Simulation summary

| formula | case | functional | remark | quadrupole coupling C_Q of ¹⁷O [MHz] |
|---|---|---|---|---|
| amorphous InGaZnO4 (cooled at 270 K/ps) | O atom (bonded to 2 In and 1 Zn; to 3 In and 1 Zn without the defect; 2.72 Å from the defect) at interstitial H (charge -1; as a hydroxyl; nearest metals Zn at 2.5 Å, In at 2.5 Å, In at 2.7 Å, Zn at 2.7 Å and Zn at 2.8 Å) | LAK on r²SCAN geometries | such values missed their lab check; a learned potential made the glass; the structure isn't a minimum in HSE06; it may ionize in a larger cell; metals trap two of the electrons, and in HSE06 such forms are almost never as stable as charge +1; includes a lasting rearrangement of the glass; the sign means little, as η is near 1 | 2.55 |
| amorphous multicomponent oxide with In, Ga and Zn cations in a mole ratio of 1:2:1 | O atom (bonded to 3 Ga at 1.85 to 1.90 Å) (the higher in coupling of 2 such), pristine structure from quench run 4 | HSE06 on r²SCAN geometries | such values missed their lab check; a learned potential made the glass | 6.41 |